Simulation summary

Within GGA-PBEsol, TaNbO5 [Pm] (+1.5% biaxial strain in the (001) plane) is found to have a longest distance from Nb to its first shell of neighbours of 2.217 Å and a strain normal to the (001) plane of -0.931 %.
orthorhombic ZrNbMn [Imma, No. 74] was studied in GGA-PBE, where its longest distance from Nb to its first shell of neighbours equals 3.097 Å.
Within GGA-PBEsol, monoclinic Ta3NbO10 [Pm, No. 6] (+1.5% biaxial strain in the (100) plane) is found to have a longest distance from Nb to its first shell of neighbours of 2.249 Å and a strain normal to the (100) plane of -1.058 %.
orthorhombic TaNb7N8 [Fmm2, No. 42] (-3% uniaxial strain along [001]) was studied in GGA-PBEsol, where its longest distance from Nb to its first shell of neighbours equals 2.219 Å and its mean transverse strain equals 0.717 %.
monoclinic NbAsI [Cm, No. 8] (-3% uniaxial strain along [100]) was studied in GGA-PBE, where its longest distance from Nb to its first shell of neighbours equals 3.158 Å and its mean transverse strain equals 2.615 %.
orthorhombic Nb2MoReS8 [Pmm2, No. 25] (-0.8% uniaxial strain along [100]) was studied in PBE+D3(BJ), where its longest distance from Nb to its first shell of neighbours equals 2.449 Å and its mean transverse strain equals 0.136 %.
orthorhombic VNbO4 [Cmmm, No. 65] (-0.5% biaxial strain in the (100) plane) was studied in GGA-PBE, where its longest distance from Nb to its first shell of neighbours equals 2.009 Å and its strain normal to the (100) plane equals 0.171 %.
orthorhombic Ta2NbSi6 [C222, No. 21] (+1% biaxial strain in the (001) plane) was studied in GGA-PBEsol, where its longest distance from Nb to its first shell of neighbours equals 2.842 Å and its strain normal to the (001) plane equals -0.333 %.